- dissociation step *IrCl(CO)₃ → *IrCl(CO)₂ + *CO on Al/Ir(111) with 11.6 Al atoms per nm² already on the surface, 1.03 nm² cell: rev-vdW-DF2 (remark: this method missed its lab check on clean surfaces' barriers; the search may have missed a lower arrangement of the layer; the path may rise further; only an estimate, as no saddle converged; further bonds break past the saddle) E_TS − E(gas-phase reactant) 0.08 eV
- MoO₂F₂(ads) → MoOF₂(ads) + O(ads) on Mo(110) at a F precoverage of 10.7 nm⁻², 1.12 nm² cell: optB88-vdW//rev-vdW-DF2 (remark: the same calculation in rev-vdW-DF2 missed its lab check on clean surfaces' barriers; the layer has a lower arrangement that the search missed; the layer rearranges into a higher form than its reference, and a lower one may exist; only an estimate, as no saddle converged) E_TS − E(gas-phase reactant) -2.84 eV
- reaction Ru(PhEt)(chd)* → Ru(cyclo[CH2CHCHCHCHCH])(PhEt)* + H* on Ru(10-15) precovered with 5.9 O per nm², 1.69 nm² cell, PhEt: ethylbenzene, chd: 1,3-cyclohexadiene: r2SCAN+rVV10//rev-vdW-DF2 (remark: the same calculation in rev-vdW-DF2 missed its lab check on clean surfaces' barriers; the layer rearranges into a higher form than its reference, and a lower one may exist; the search may have missed a lower arrangement of the layer) E_TS − E(gas-phase reactant) -3.52 eV, transition-state energy relative to that on the clean surface, both referenced to the gas phase 2.38 eV
- O₂* → 2 O* on PF₃-precovered Rh(111) (3.0 PF₃/nm²), 1.01 nm² cell: rev-vdW-DF2 (remark: this method missed its lab check on clean surfaces' barriers; any barrier to entering the layer is left out) E_TS − E(gas-phase reactant) -1.60 eV